Simulation summary

amorphous InGaZnO4 quenched at 270 K/ps, 24 Ga atoms, undefected host, quenched structure no. 3 by r2SCAN (remark: not checked against measurements; a learned potential made the glass) → standard deviation over atoms of the initial-state Ga 1s shift 0.26 eV, lowest initial-state Ga 1s binding-energy shift (relative to their mean) -0.48 eV, highest initial-state Ga 1s binding-energy shift (relative to their mean) 0.66 eV
non-crystalline In–Ga–Zn oxide with [In]:[Ga]:[Zn] = 2:2:1, 28 Ga atoms, undefected host, quenched structure no. 1 by r2SCAN (remark: not checked against measurements; a learned potential made the glass) → standard deviation over atoms of the initial-state Ga 1s shift 0.23 eV, lowest initial-state Ga 1s binding-energy shift (relative to their mean) -0.53 eV, highest initial-state Ga 1s binding-energy shift (relative to their mean) 0.46 eV